First-principles data

HSE06 at r2SCAN's lattice gives the F-H pair (F_O–H_i) in monoclinic Ga2O3 (charge 0, at a 3-fold site of O, C1 symmetry, local vibrational mode: the 2nd highest of 3, mainly a stretch of Ga-H) a harmonic frequency of 1316 cm⁻¹.
RPBE//rev-vdW-DF2 predicts that CH3CCHCCH3* on Al/Sc-terminated Al3Sc(111) (remark: the same calculation in rev-vdW-DF2 missed its lab check) has a formation energy ΔEf with respect to gaseous CH4 and H2 of 5.67 eV.
r2SCAN predicts that SrZn5 (Pnma) (r2SCAN structure, axes b < c < a) has a ballistic-limit conductance per cross-sectional area, current crossing the (001) plane of 0.371 ×10¹⁵ S/m², a ballistic-limit conductance per cross-sectional area, current crossing the (100) plane of 0.364 ×10¹⁵ S/m², a ballistic-limit conductance per cross-sectional area, current crossing the (010) plane of 0.387 ×10¹⁵ S/m², a ballistic-limit conductance per cross-sectional area, current crossing the (110) plane of 0.378 ×10¹⁵ S/m², a ballistic-limit conductance per cross-sectional area, current crossing the (101) plane of 0.379 ×10¹⁵ S/m² and a ballistic-limit conductance per cross-sectional area, current crossing the (011) plane of 0.385 ×10¹⁵ S/m².
LC-ωPBE-D3(BJ)/SMD//B3LYP-D4 with no outer waters predicts that the aqueous conversion of [Al(NO3)(OH)(H2O)4]⁺ (octahedral, singlet, ligand bound by 1 O) to [Al(NO3)(OH)(H2O)3]⁺ (octahedral, singlet, ligand bound by 2 O) (balanced by liquid water; ligand, in any protonation state: nitrate) (remark: not checked against measurements) has a standard Gibbs free energy change at 25 °C of 6.4 kJ/mol.
ωB97X-D3(BJ) gives the gas-phase ligand exchange SiHCl3 + TiCl4 → SiCl4 + TiHCl3 a 298 K reaction entropy at 1 bar of 1.7 J/(mol K) and a vibrational zero-point term in ΔrH of -5.3 kJ/mol.
r2SCAN-D4//PBE0-D3(BJ) gives the gas-phase reaction La(nPr)3 → La(nPr)2 + nPr (remark: not checked against measurements) a BDE_298 of 251.8 kJ/mol.
r2SCAN+rVV10 gives one Na atom adsorbed on a freestanding 1H-MoS2 monolayer bearing one upper-surface V_S, at 4% biaxial tension (at the highest point of the minimum-energy path through the sheet) an atom height above the monolayer mid-plane of -0.68 Å, a net atomic charge of Na from Bader analysis of 0.79 e, a Hirshfeld spin moment of Na of 0.01 Bohr magnetons, a net magnetic moment (spin) of 1 Bohr magnetons, a shortest sodium–sulfur distance of 2.37 Å and a shortest sodium–molybdenum distance of 2.54 Å.
HSE06 on r2SCAN+rVV10 geometries gives a freestanding HfO2 membrane with (100) faces and 6 cation layers, derived from the polar oIII polymorph (Pca2_1) (bare 2×1 slab, polar axis along c) (remark: not checked against measurements; the k-mesh can miss a band edge) an average ionization potential of the two surfaces of 8.39 eV, an EA (average of both surfaces) of 2.97 eV and a theoretical band-gap energy (counting any surface states) of 5.4 eV.
r2SCAN predicts that t-Hf0.5Zr0.5O2:La (P42/nmc) with 6.25% La on the cation sublattice and 1.56% charge-compensating V_O on the O sublattice (lattice-matched to the polar phase's (111) plane under 0% biaxial strain, own minimum-energy orientation, cation disorder from a single Hf15Zr15La2O63 SQS) (remark: the same calculation in r2SCAN+rVV10 missed its lab check; the tetragonal cell is distorted, and is tetragonal only on average) has a relative energy (polar Pca2_1 film = 0) of 18.9 meV per formula unit.
r2SCAN + Boltzmann transport gives single N adsorbate per surface cell on the (010) surface of MnP-type RhSi (cell cross-section parallel to the surface: 142 Å²) (remark: this method missed its lab check on pure metals) a degree of diffuse electron scattering, 1 - p (0 when purely specular) of 0.865, a (ρ_film − ρ0)·t/2 for a thick film with two identical surfaces, averaged over current directions of 172.27 μΩ cm nm, a one surface's contribution to (ρ − ρ0)d in a thick film with current along [100] of 295.80 μΩ cm nm, a one surface's contribution to (ρ − ρ0)d in a thick film with current along [001] of 49.58 μΩ cm nm, a diffuse electron scattering cross section per defect of 19.0 Å² and a defect-induced increase in the resistivity-thickness product, scaled to a defect density of 1 nm⁻² of 37.75 μΩ cm nm.
RPBE//rev-vdW-DF2 predicts that CH3CCH* → CH3CC* + H* on Al/Rh-terminated RhAl(110) has a transition-state energy relative to the adsorbed reactant of 1.33 eV and an energy of the activated complex relative to the reactant in the gas phase of -0.12 eV.
r2SCAN+rVV10 predicts that the reaction Cl* + H* → HCl(g) (recombinative desorption) with one atom from each of two neighbouring top atoms that aren't dimerised (GeH-Cl and GeH-H) on otherwise H-covered Ge/Si(001)-(2×1) with 1 ML Ge (surface cell area 2.36 nm²) (remark: not checked against measurements) has an overall reaction energy, products separated of 0.47 eV.